Calculated properties

* NbAl<sub>2</sub> in #225: revPBE (remark: doubtful) mean carrier speed at the Fermi energy 3.682 10⁵ m/s
* L12 LaSn<sub>3</sub> in #221: DFT-PBE (remark: doubtful) mean carrier speed at the Fermi energy 5.940 10⁵ m/s